Simulation summary

crystal; space group; case; theory; remark; result
vacuum-separated Hf0.5Zr0.5O2 (100) slab containing 6 cation planes and constructed from the non-centrosymmetric orthorhombic structure (space group Pca2_1); -; polar axis c, Hf and Zr in alternate planes, with 1 × (3 O replaced by 2 N) on each face per 26 Å² cell; one-shot HSE06 on r²SCAN+rVV10 orbitals and geometries; "not checked against measurements; the k-mesh can miss a band edge"; "ionization potential of the positively poled surface 6.87 eV; ionization energy (IE) at the face with negative polarization charge 7.13 eV; depth of the conduction band minimum below the vacuum level of the positive polar face 2.91 eV; χ (P⁻ surface) 3.17 eV; calculated energy band gap (counting any surface states) 3.96 eV"
uncovered (110) face of tungsten; -; Hf atom (bonded to 4 N) of intact adsorbed Hf(NMe2)4, coverage 0.88 per nm²; PBEsol ΔSCF on r²SCAN+rVV10 geometries; "its lab check passed, but had no case like this; its calibration, in a metal, may not carry over; at best metastable, as a reacted form is lower; less sure for a transition metal in a compound"; BE(Hf 4f7/2) relative to the Fermi edge with single-line experimental calibration 14.83 eV
rutile SnO2; -; Zn(Sn) defect, charge -2, no free-carrier scattering, 1e20 defects/cm³; HSE06 (partly with r²SCAN force constants) + T-matrix and Boltzmann transport; "the same calculation in r2SCAN missed its lab check on dopants that give free carriers; the defect's scattering is probably a little low; the change in the bonds probably reaches beyond the atoms calculated"; "300 K lattice thermal conductivity k⊥c 34.7 W/mK; κph(300 K) along c 50.3 W/mK"
I-modified Cu(111) (adatom coverage 0.25 ML); -; -; r²SCAN+rVV10; the added element's arrangement is assumed; work function 4.79 eV
Si(111), with one OH on each top Si atom; -; etch step (*Si)3Si(OH) + HF(g) → (*Si)3SiF + H2O(g) (HF replacing OH), 1.15 nm² cell; transition-state theory on r²SCAN+rVV10; this method missed its lab check on barriers; "log10 of the reaction rate per free site (s⁻¹) from the gas at 1 Torr and 250 °C 1.1; log10 of the reaction rate per free site (s⁻¹) from the gas at 1 Torr and 600 °C 1.4; log10 of the rate coefficient in s⁻¹ for crossing the activation barrier from the adsorbed state, 25 °C -1.6; log10 of the rate coefficient in s⁻¹ for crossing the activation barrier from the adsorbed state, 250 °C 4.4; log10 of the rate coefficient in s⁻¹ for crossing the activation barrier from the adsorbed state, 600 °C 7.6"
amorphous Al2O3 with 7.2 OH groups/nm²; -; "C atom (bonded to 3 H and Al; one of 2 alike) of intact adsorbed AlMe2Cl, coverage 0.90 per nm²"; r²SCAN on r²SCAN+rVV10 geometries; "one small patch, and a learned potential made the glass; the surface is metastable, as it has a lower form; a bond of the surface opens"; "ground-state Bader charge of C -0.65 e; QTAIM charge of C in the presence of the core hole, including the hole's charge -1.35 e; number of electrons gained by the adsorbate on core-hole formation from Bader analysis, which overestimates the charge transfer 0.07; full span of initial-state C 1s XPS shifts within the set of like atoms (highest − lowest) 0.21 eV"
the reaction SiHCl3* → SiCl3* + H* on Si-terminated tetragonal MoSi2(112) precovered with 12.1 O per nm²; -; 1.24 nm² cell; rev-vdW-DF2; "this method missed its lab check on clean surfaces' barriers; the layer has a lower arrangement that the search missed; the surface itself rearranges; may include a further rebuilding of the surface; only an estimate, as no saddle converged"; Ea,app (from the gas-phase reactant) 0.41 eV
fcc Al(111)/Al(111) interface with 3.2 × 10¹⁴ O atoms/cm² between the two sides; -; listed from the bottom up, close-packed rows parallel, the two leads aligned; RPBE; "the same calculation in r2SCAN missed its lab check; an idealized interface"; interface-stack work of separation, weakest plane 1.09 J m-2
gas-phase oxidative addition Cu(hfac) + SiH4 → CuH(SiH3)(hfac); -; hfac: hexafluoroacetylacetonate; PBE0-D3(BJ)//ωB97X-D3(BJ); "the same calculation in ωB97M-V missed its lab check on transition metals' reaction enthalpies; a species has a lower, rearranged form; a species is a high-lying triplet, not what would really form"; ΔrH(298 K) 181.4 kJ/mol
gas-phase ligand exchange between B(CH3)3 and BH3 to form BH(CH3)2 and BH2CH3; -; -; PW6B95-D3(BJ)//ωB97X-D3(BJ); not checked against measurements; ΔrH(298 K) -6.6 kJ/mol
rutile TiO2 with 2 Sc for Ti and 1 O vacancy in 8 formula units; -; lowest arrangement found, (110) film at 0% biaxial strain, space group Imm2, the ideal rutile cell's axes a ≤ b, single domain at 0 K and fixed strain; GGA-PBEsol; "the same calculation in r2SCAN+rVV10 missed its lab check; for one orientation of the dopants; undoped rutile TiO2 comes out much too soft"; "mean static relative permittivity 40.0; static k value in the film thickness direction 19.2; εa(0) 39.3; static permittivity in the b direction 39.3; static permittivity εc 41.3"
amorphous In-Ga-Zn oxide (In:Ga:Zn = 1:3:2); -; "O atom (bonded to 2 Ga and 1 Zn; 3.85 Å from the defect) at interstitial H (charge +1; as a hydroxyl; nearest metals Zn at 2.4 Å, Ga at 2.4 Å, In at 2.7 Å, Zn at 3.1 Å and In at 3.1 Å)"; r²SCAN; "not checked against measurements; a learned potential made the glass; without the cell's charged background, about 0.2 eV higher per unit of positive charge; with the core hole its sign may differ"; "O 1s BE shift (initial state only) vs. mean O BE of the defect-free film 0.63 eV; ΔEB(O 1s, initial state) with respect to the same site in the defect-free cell 0.41 eV"
the reaction SiH2F2* → SiH2F* + F* on Ni/Si-terminated NiSi(111); -; -; optB88-vdW//rev-vdW-DF2; the same calculation in rev-vdW-DF2 missed its lab check; "reaction barrier measured from the adsorbed reactant 0.68 eV; Ea,app (from the gas-phase reactant) 0.35 eV"
reaction Mo((CH3)3CN)2(N(CH3)2)(NH)* → Mo((CH3)3CN)2(N(CH3)2)N* + H* on Mo/N-terminated β-Mo2N(001); -; -; harmonic transition-state theory on RPBE//rev-vdW-DF2; the program warned about an electronic state; "log10 of the forward rate constant in s⁻¹ at 200 °C 1.2; log10 of the forward rate constant in s⁻¹ at 300 °C 3.3; log10 of the forward rate constant in s⁻¹ at 400 °C 4.8; log10 of the reverse rate coefficient in s⁻¹ per surface site at 300 °C, for unit coverages of the reacting species 3.0"
cubic Y2O3; Ia-3; Hf on Y's site next to N on O's site, charge +1, C1 symmetry; HSE06 at r²SCAN's lattice; -; N–Hf bond length at the defect 2.136 angstrom
gaseous Hf(OSiH2OSiH2OH)(CH3)2Cp; -; -; ωB97X-D3(BJ); -; dipole moment 2.72 D